ordered AuIn$_{0.5}$Ga$_{0.5}$S$_2$ (#82) | HSE06 | effective mass of electrons: 0.10 m₀
PoTe$_3$Cl$_4$ (#8) | r²SCAN+D3(BJ) | effective mass of electrons: 0.24 m₀
NaLi2As (R3m) | LDA | effective mass of electrons: 0.11 m₀
HfZrSnS$_6$ (#149) | TASK | effective mass of electrons: 0.54 m₀
Sc$_2$YN$_3$ (#11) | r2SCAN (remark: doubtful) | effective mass of electrons: 0.23 m₀
SrCd2C3N6 (C2/m) | TPSS (remark: doubtful) | effective mass of electrons: 0.89 m₀
CsGaGeSeS3 (P1) | PBEsol | effective mass of electrons: 0.34 m₀
RbLiCd$_3$O$_4$ (#8) | r2SCAN | effective mass of electrons: 0.26 m₀
Na$_2$HOCl (#99) | MS1 | effective mass of electrons: 0.46 m₀
ordered Mg$_{0.5}$Cd$_{0.25}$Zn$_{0.25}$Se (#115) | r2SCAN | effective mass of electrons: 0.17 m₀
antiperovskite Rb$_3$OBr | GLLB-SC | effective mass of electrons: 0.45 m₀
ordered Mg$_{0.5}$Cd$_{0.5}$S$_{0.25}$Te$_{0.75}$ (#25) | r²SCAN+D4+SOC | effective mass of electrons: 0.18 m₀
ordered LiNaSe$_{0.5}$Te$_{0.5}$ (#99) | r2SCAN | effective mass of electrons: 0.27 m₀
ordered Ga$_{0.25}$Al$_{0.75}$Sb$_{0.25}$As$_{0.75}$ (#160) | PBEsol | effective mass of electrons: 0.31 m₀
NaAuHPS$_4$ (#1) | optPBE-vdW | effective mass of electrons: 1.19 m₀
BaRaPd$_2$O$_6$ (#156) | HSE06 | effective mass of electrons: 1.40 m₀
In$_6$AsP$_3$Sb$_2$ (#1) | r2SCAN (remark: doubtful: the gap is so narrow that the bands may be inverted) | effective mass of electrons: 0.03 m₀
PoGa2S4 (I4/m) | TASK | effective mass of electrons: 0.55 m₀
orthorhombic InAlBAs3 (Pmn21, orthorhombic) | PBEsol (remark: doubtful: the gap is so narrow that the bands may be inverted) | effective mass of electrons: 0.36 m₀
KAlC2O6 (R-3) | r2SCAN | effective mass of electrons: 1.27 m₀
LaSi$_2$TaO$_8$ (#119) | PBEsol (remark: doubtful) | effective mass of electrons: 2.14 m₀
Ga$_2$B$_2$AsPSb$_2$ (#5) | revTPSS (remark: doubtful: the gap is so narrow that the bands may be inverted) | effective mass of electrons: 0.26 m₀
SrCaSn$_3$O$_8$ (#8) | mBEEF | effective mass of electrons: 0.39 m₀
SnHfGe$_2$O$_7$ (#5) | r2SCAN | effective mass of electrons: 1.50 m₀